{"formula": "interface between TaCr₂ and SiGe(100)", "xc": "DFT (r2SCAN)", "interface energy per unit area [J m-2]": 0.85}
{"formula": "hexagonal Ru(101̄0) on top of tetragonal ZrH₂(101)", "xc": "r2SCAN+rVV10", "work of separation W_sep [J m-2]": 3.84, "shortest nearest-neighbor distance across the interface [Å]": 1.77, "CPD [eV]": 1.08}
{"formula": "P63/mmc YCuO2(10-10) on I-42d SiO2(110)", "xc": "r2SCAN+rVV10", "shortest nearest-neighbor distance across the interface [Å]": 1.63}
{"formula": "Zn₀.₈₁₂₅Cd₀.₁₈₇₅S₀.₄₃₇₅Se₀.₅₆₂₅/Hg₀.₀₆₂₅Cd₀.₃₁₂₅Mg₀.₆₂₅S interface grown on GaAs(001)", "xc": "HSE06 + SOC", "conduction band offset (Hg₀.₀₆₂₅Cd₀.₃₁₂₅Mg₀.₆₂₅S relative to Zn₀.₈₁₂₅Cd₀.₁₈₇₅S₀.₄₃₇₅Se₀.₅₆₂₅) [eV]": -0.084, "valence band offset (Zn₀.₈₁₂₅Cd₀.₁₈₇₅S₀.₄₃₇₅Se₀.₅₆₂₅ relative to Hg₀.₀₆₂₅Cd₀.₃₁₂₅Mg₀.₆₂₅S) [eV]": 0.846, "computed energy gap of Zn₀.₈₁₂₅Cd₀.₁₈₇₅S₀.₄₃₇₅Se₀.₅₆₂₅ [eV]": 2.368, "computed energy gap of Hg₀.₀₆₂₅Cd₀.₃₁₂₅Mg₀.₆₂₅S [eV]": 3.130}